Simulation summary

[LDA] CsMgN₃O₆ in R3: average volume per atom = 12.4 A^3/atom
[r²SCAN] L12 Ag₃In, -0.5% [111] uniaxial strain (remark: doubtful: the k-mesh, or the interpolation on it, may be too coarse): strain energy Es = -0.022 meV per atom, uniaxial normal stress (compression negative) = -0.135 GPa
[r2SCAN+SOC] CHfN₃Nb₃ in P3m1, same cell size and shape as HfZr₃CN₃: computed energy band gap = 0.00 eV
[GGA-PBEsol] La₂Se in Cmc2₁: near-Fermi-level density of states (DOS, window half-width ≈ 0.4 eV) = 1.388 states/eV per atom